DFT results

Task: estimate the HSE result for Sr2PbSnO6 [P21/c].
Answer: theoretical E$_g$ (direct) 2.383 eV

Task: estimate the r²SCAN result for Cs$_3$RbMg$_4$P$_4$ [I4mm, #107].
Answer: alloy formation enthalpy from the P4/nmm parent compounds CsMgP and RbMgP 3.235 meV atom⁻¹

Task: estimate the PET-OMAD-S (machine-learned potential) result for Zr$_3$TeSe$_2$ [R32, #155].
Answer: aggregate shear-wave velocity V$_S$ 3.075 km/s and Debye characteristic temperature from elastic data 369.1 K

Q: What does r²SCAN give for Ge$_{11}$Si [C2, #5]?
A: The a-axis length is 12.64 Å, the cell length b is 5.648 Å and the lattice parameter c is 7.985 Å.

Task: estimate the r²SCAN result for Co$_2$IrNi$_3$GeSi$_5$ [Pmm2, #25].
Answer: total magnetic moment per atom 0.1 μB per atom

Q: What does optB86b-vdW give for a neutral Bi vacancy in Sc4BiAs2 [P21/m] (28-atom cell, from the pure elements) (remark: doubtful: it includes the strain energy of another functional's geometry)?
A: The E$_f$ is 3.3 eV.

Task: estimate the HSE result for the point defect $\mathrm{P_{S}}$ (site 2 of 3) in Cd$_6$S$_5$Se [C222, #21] (1-in-10 replacement) (remark: doubtful).
Answer: total spin magnetic moment of the cell 0.999 μB and maximum local spin moment 0.265 μB

Task: estimate the N12 result for Nb$_8$Fe [Fmmm, #69].
Answer: average DOS within approximately ±0.2 eV of the Fermi level 1.013 states/eV per atom

Task: estimate the optB88-vdW result for the (100) surface of Ca2B2SiO7 [P-421m] (3.5 Å film) (remark: doubtful: it includes the strain energy of another functional's geometry).
Answer: γ$_{surf}$ 1.2 J/m2

Q: What does HSE give for the neutral point defect $\mathrm{Vac_{C}}$ in a sheet of CBiO$_3$ (40-atom supercell, elemental reference states) (remark: doubtful: it includes the strain energy of another functional's geometry)?
A: The E$_f$ is 9.2 eV.

Q: What does GGA-PBEsol give for tetragonal Cu$_2$CdGeSe$_4$?
A: The theoretical largest energy gap near the Fermi level is 0.208 eV and the theoretical E$_{gap}$ (HOMO-LUMO) is 0.018 eV.
Experimentally, Cu2CdGeSe4 (I-42m) has a band gap of 1.2 eV (α, stannite type).

Q: What does GGA-PBEsol give for Mn$_2$CoAl [F$\bar{4}$3m, #216] (remark: doubtful)?
A: The maximum local spin moment is 2.400 μB.

Task: estimate the r²SCAN result for the point defect $\mathrm{Br_{S}}$ in Ag$_2$HgGeSTe$_3$ [Cm, #8] (1-in-4 replacement).
Answer: substitution energy E$_{sub}$ 0.2 eV

Q: What does SG4 give for CdNb$_2$O$_6$ [Amm2, #38]?
A: The bulk modulus B$_0$ is 54 GPa.

Task: estimate the HSE result for Fe(111) surface [Fm$\bar{3}$m, #225] (d$_{slab}$ = 7.9 Å).
Answer: average DOS within approximately ±0.2 eV of the Fermi level 0.492 states/eV per atom and spin polarisation in the vicinity of the Fermi level -54.91 %

Q: What does HSE give for LiBa$_4$B$_3$N$_6$ [Im$\bar{3}$m, #229]?
A: The theoretical bandgap is 3.3 eV.